[PBEsol] Ga2 In1 P3 (space group P3m1, #156), +0.5% equibiaxial strain in (0001): mean atomic volume = 22.0 Å3/atom
[PET-MAD-S 1.6 (machine-learned potential)] In2 N4 Sc1 Y1 (space group R3m, #160): mean atomic volume = 12.7 Å3/atom
[PET-OMat-S (machine-learned potential)] Al4 As1 Ba2 P3 (space group P21, #4), -1% strain applied along the [100] axis: mean atomic volume = 25.1 Å3/atom
[rSCAN] Al4 As1 Bi2 Sb1 (space group P-42m, #111): electron effective mass m* = 0.05 m_e